Calculated properties

rev-vdW-DF2 on r2SCAN+rVV10 geometries predicts that single Zn atom on freestanding pristine monolayer 1H-MoTe<sub>2</sub> (remark: not checked against measurements) has a barrier to pass through the sheet from where it lands of 2.28 eV.
rev-vdW-DF2 on r2SCAN+rVV10 geometries gives Ta adatom on a free-standing 1H-WS<sub>2</sub> monolayer with a nearest-neighbour S divacancy in the top layer (remark: not checked against measurements; from below, a trap on the path costs more to leave; the highest hop lies on one face, not in the crossing; assumes that the spin changes freely) a barrier to pass through the sheet from where it lands (from above) of 4.56 eV and a barrier to pass through the sheet from where it lands (from below) of 1.34 eV.
r2SCAN+rVV10 predicts that one Pt atom on free-standing pristine monolayer h-BN, at 4% biaxial tension (remark: not checked against measurements) has a barrier to pass through the sheet from where it lands of 4.73 eV.
r2SCAN+rVV10 gives single Sn atom on freestanding monolayer h-BN with a tetravacancy (one B and its three nearest neighbours missing) (remark: not checked against measurements; a trap on the path costs more to leave; assumes that the spin changes freely) a barrier to pass through the sheet from where it lands of 1.32 eV.